Compound  Symmetry  Functional  Result
NbB3  C2/c, #15  MACE-MPA-0 (machine-learned potential)  shear modulus (Hill average) 112.3 GPa; Young's modulus (Hill average) 300.9 GPa; Poisson's ratio (Hill average) 0.340
TaMoRh8  Cmmm  PET-OMat-S (machine-learned potential)  shear modulus (Hill average) 121.5 GPa; Young's modulus (Hill average) 311.0 GPa; highest zone-centre vibration of the computed cell 220.8 cm⁻¹; energy of mixing from MoRh4 and TaRh4 in the I4/mmm structure -10.32 meV/atom; Poisson's ratio (Hill average) 0.280; longitudinal speed of sound in a polycrystal 5.639 km/s
Pd3CuTa6  Amm2, #38  PET-MAD-S 1.6 (machine-learned potential)  shear modulus (Hill average) 49.53 GPa; Young's modulus (Hill average) 135.8 GPa; highest zone-centre vibration of the computed cell 192.2 cm⁻¹; energy of mixing from Ta3Pd2 and Ta3Cu2 in the I4/mmm structure -12.34 meV/atom; Poisson's ratio (Hill average) 0.371; longitudinal speed of sound in a polycrystal 4.039 km/s
IrScO4  P21/c, #14  SevenNet-0 (machine-learned potential)  shear modulus (Hill average) 50.94 GPa; Young's modulus (Hill average) 137.2 GPa; Poisson's ratio (Hill average) 0.347; longitudinal speed of sound in a polycrystal 5.476 km/s; transverse speed of sound in a polycrystal 2.654 km/s; elastic Debye temperature 393.1 K
InRuLa3  P63/mmc, #194  PET-OMat-S (machine-learned potential)  shear modulus (Hill average) 20.88 GPa; Young's modulus (Hill average) 52.51 GPa; elastic constant C11 62.31 GPa; elastic constant C12 18.29 GPa; elastic constant C13 21.59 GPa; elastic constant C33 80.34 GPa
As7P  P1, #1  vdW-DF2  shear modulus (Hill average) 9.42 GPa; Young's modulus (Hill average) 24.79 GPa; energy of mixing from P and As in the Cmce structure 13.58 meV/atom; Poisson's ratio (Hill average) 0.316
Ir2Co8NiPt  C2  MACE-MPA-0 (machine-learned potential)  shear modulus (Hill average) 112.9 GPa; Young's modulus (Hill average) 289.4 GPa; highest zone-centre vibration of the computed cell 226.4 cm⁻¹; energy of mixing from IrCo4Ni and IrCo4Pt in the C2 structure 3.599 meV/atom; Poisson's ratio (Hill average) 0.281; longitudinal speed of sound in a polycrystal 5.423 km/s
Cu3Ni2Pt  P-6m2, #187  SevenNet-0 (machine-learned potential)  shear modulus (Hill average) 44.23 GPa; Young's modulus (Hill average) 122.2 GPa; elastic constant C11 260.6 GPa; elastic constant C12 178.6 GPa; elastic constant C13 119.1 GPa; elastic constant C33 221.8 GPa
ordered Ga0.75Al0.25Se  P3m1, #156  PET-MAD-S 1.6+D3(BJ) (machine-learned potential)  shear modulus (Hill average) 19.37 GPa; Young's modulus (Hill average) 48.41 GPa; elastic constant C11 99.63 GPa; elastic constant C12 27.14 GPa; elastic constant C13 10.09 GPa; elastic constant C33 36.38 GPa
HgZn3Sr4O8  R-3m, #166  MACE-MPA-0+D3(BJ) (machine-learned potential)  shear modulus (Hill average) 12.74 GPa; Young's modulus (Hill average) 35.80 GPa; elastic constant C11 81.60 GPa; elastic constant C12 37.04 GPa; elastic constant C13 45.56 GPa; elastic constant C33 184.7 GPa
Co3Ni  Pmmn  MEAM (force field)  shear modulus (Hill average) 88.21 GPa; Young's modulus (Hill average) 230.2 GPa; Poisson's ratio (Hill average) 0.305; longitudinal speed of sound in a polycrystal 5.962 km/s; transverse speed of sound in a polycrystal 3.158 km/s; elastic Debye temperature 471.8 K
MoW8  I4/mmm, #139  PET-OMat-S (machine-learned potential)  shear modulus (Hill average) 139.8 GPa; Young's modulus (Hill average) 361.1 GPa; elastic constant C11 487.3 GPa; elastic constant C12 188.9 GPa; elastic constant C13 188.2 GPa; elastic constant C33 487.8 GPa
Cd5SeS2Te2  Cm, #8  Stillinger-Weber (force field)  shear modulus (Hill average) 27.94 GPa; Young's modulus (Hill average) 70.80 GPa; highest zone-centre vibration of the computed cell 357.0 cm⁻¹; energy of mixing from Cd5S3Te2 and Cd5Se3Te2 in the Imm2 structure 1.777 meV/atom; Poisson's ratio (Hill average) 0.267; longitudinal speed of sound in a polycrystal 3.984 km/s
Cd4SeTeS2  Amm2, #38  Stillinger-Weber (force field)  shear modulus (Hill average) 31.13 GPa; Young's modulus (Hill average) 78.27 GPa; highest zone-centre vibration of the computed cell 364.4 cm⁻¹; energy of mixing from Cd4SeTe3 and Cd4SeS3 in the Amm2 structure 22.27 meV/atom; Poisson's ratio (Hill average) 0.257; longitudinal speed of sound in a polycrystal 4.197 km/s
CaCuO2  P4/mmm  PET-OMAD-S (machine-learned potential)  shear modulus (Hill average) 64.45 GPa; Young's modulus (Hill average) 166.0 GPa; elastic constant C11 314.9 GPa; elastic constant C12 157.4 GPa; elastic constant C13 38.10 GPa; elastic constant C33 175.1 GPa
InAl3Rh2Ir2Fe4Hf4  Fmm2, #42  PET-OMat-S (machine-learned potential)  shear modulus (Hill average) 94.10 GPa; Young's modulus (Hill average) 241.1 GPa; highest zone-centre vibration of the computed cell 317.3 cm⁻¹; energy of mixing from Hf2Fe2IrRhAl2 and Hf2Fe2IrRhIn2 in the P-4m2 structure 5.955 meV/atom; Poisson's ratio (Hill average) 0.281; longitudinal speed of sound in a polycrystal 5.091 km/s